Computed values

O₄Pb₃Zn (P4mm), +1% [100] uniaxial strain by PBE+D3 (remark: doubtful) → mean electron mass 0.46 electron masses